wurtzite aluminum nitride in P6_3mc, S-vacancy pair (S(N)–V(N)), charge -1, spin 1/2, about C1 symmetry, nucleus: Al with 4 N at 1.86 to 1.90 Å, 6.07 Å from the atom with the most spin | DD-PBE0 on HSE06 geometries (remark: the isotropic part lacks core polarization) | ²⁷Al isotropic hyperfine coupling constant 24.0 MHz | ²⁷Al anisotropic hyperfine constant b (A∥ = a + 2b) 1.59 MHz